With r2SCAN meta-GGA, we obtain for Y2CuSi in Amm2, orthorhombic a log moment slope with log volume of -3.53 and a hydrostatic bulk modulus of 77.3 GPa.
Calculations on K2NaMgF6 in Fm-3m, cubic with r2SCAN meta-GGA yield an absorption of a small sphere in water (400 to 700 nm) of 0.70 μm²/μm³ and an absorption of a small sphere in water (700 to 1350 nm) of 4.0 μm²/μm³.
With r2SCAN meta-GGA, we obtain for Sr2Ni2Ge in C2/c, monoclinic a formation energy of -0.26 eV per atom.
With r2SCAN meta-GGA, we obtain for Y2WMoC3 in Cm, monoclinic a unscreened plasma energy of free electrons of 2.65 eV, a least unscreened plasma energy over polarisations of 2.15 eV, a lowest plasmon of 18.01 eV, a sunlight absorbed by an opaque piece of 52 %, a daylight through a 10 nm film of 34 % and a width of hyperbolic range of 0.00 eV.
Calculations on ordered W0.75Mo0.25SeS in P3m1, trigonal with r2SCAN shifted to the HSE06 gap + SOC yield a calculated onset above band gap of 0.71 eV, an onset of direct absorption at 10 per μm of 2.21 eV, a direct absorption at 589 nm of 6.4 per μm and an efficiency of an ideal solar cell 0.5 μm thick by direct absorption of 14.9 %.
Calculations on MgRuIrSb in F-43m, cubic with r2SCAN meta-GGA yield an electrons per atom (filled shells, Ru 4d) of 7.8, a band centre from the Fermi level (filled shells, Ru 4d) of -2.80 eV, an electrons per atom (filled shells, Ir 5d) of 8.4, a band centre from the Fermi level (filled shells, Ir 5d) of -3.65 eV, an electrons per atom (filled shells, Sb 5s) of 1.5 and a band centre from the Fermi level (filled shells, Sb 5s) of -11.63 eV.
Calculations on Cu2MgSbSe4 in I-42m with r2SCAN+rVV10 yield a colour CIELAB (L*) of 63, a colour CIELAB (a*) of -1, a colour CIELAB (b*) of 0.00 and a colour CIELAB (C*) of 1.
With r2SCAN meta-GGA, we obtain for Ca2AgZn in P21/m, monoclinic an interband ε2 (3 eV) of 3.2 and an interband ε2 (5 eV) of 2.3.
With r2SCAN meta-GGA, we obtain for Cu15Ga in P4/mmm, tetragonal a permittivity at 633 nm (ε1) of -12 and a permittivity at 633 nm (ε2) of 7.3.
Calculations on C18H22CuN4O8S2 in P-1, triclinic with r2SCAN+rVV10 yield a bulk modulus of 20 GPa.
With r2SCAN meta-GGA, we obtain for ScIrPdZn in F-43m, cubic a states at the Fermi level of 0.27 per eV per atom.
Calculations on MnGa2I2Br6 in C2/m, monoclinic with r2SCAN+U+rVV10 yield a sizes of spin moments (with spin-orbit coupling, Mn) of 4.55 μB.
Calculations on CsCrSnF6 in Cm, monoclinic with r2SCAN+U yield an electron mass (along b) of 4.1 m_e, an electron mass (at 6° from a) of 6.9 m_e and an electron mass (at 6° from the normal to the ab plane) of 11 m_e.
Calculations on Y2MnAl3 in R-3m, rhombohedral with r2SCAN meta-GGA yield a log moment slope with log volume of 0.65 and a hydrostatic bulk modulus of 78.5 GPa.
Calculations on Ba3ScNb2O9 in P-3m1, trigonal with r2SCAN meta-GGA yield a reflectance (450 nm) of 12 %, a reflectance (550 nm) of 9 %, a reflectance (633 nm) of 6 % and a reflectance (650 nm) of 5 %.
Calculations on Sr3CdIrO6 in R-3c, rhombohedral with r2SCAN meta-GGA yield a site moments (Ir) of 0.46 μB.